First-principles data

r²SCAN+SOC run on (110)-oriented Li₂AuGa surface (F4̄3m, No. 216), slab thickness = 6.5 Å finished: electron work function = 3.74 eV
DFT-r2SCAN run on CoFe, (110) thin film, roughly 10 Å in thickness, outermost Fe sites occupied by Mo finished: electron work function = 4.77 eV
DFT-PBEsol run on ZrSeTe, Bi incorporated on the Te sublattice in a sheet, 25% Bi-doped, at an in-plane biaxial strain of -2% finished: electron work function = 4.96 eV
DFT-PBE run on (100)-oriented TiNbO₄ surface (I4̄m2, No. 119), slab thickness = 7.8 Å finished: electron work function = 3.91 eV